First-principles data

Q: What does r²SCAN+rVV10 give for the etch step (*O)Si(OH)3 + HCOOH(g) → *OH + Si(OCHO)(OH)3(g) (HCOOH breaking the last Si-O back bond; once the site has reacted with 2 H2O) on a-SiO<sub>2</sub> with 4.1 surface OH sites per nm² (Si center with Si-O distances of 1.61, 1.61, 1.63 and 1.65 Å before reaction, 1.63 Å bond cleaved, 1.45 nm² simulation cell) (remark: one patch of a glass that a learned potential made; one site of one small amorphous model; the surface is metastable, as it has a lower form; charges from the smooth valence density)?
A: The Bader charge of the reacting Si atom at the transition state is 3.23 e and the Bader charge of the reacting H atom at the transition state is 0.67 e.